First-principles data

We ran r2SCAN+rVV10 on a surface Hf atom (bonded to 3 O and 4 F, and to O of the adsorbate; 2.1 Å below the adsorbate-free surface's top heavy atom) beside intact adsorbed EtCOOH on monoclinic HfO2(-111) fluorinated to 18.3 F atoms/nm² (coverage 0.76 per nm²) (remark: the surface is metastable, as it has a lower form; a bond of the surface opens) and found that its min. Hf-O bond distance is 1.96 angstrom, its maximum Hf–O bond length is 2.31 angstrom, its min. Hf-F bond distance is 2.05 angstrom, its maximum Hf–F bond length is 2.41 angstrom and its hafnium–oxygen bond distance to the adsorbate is 2.17 angstrom.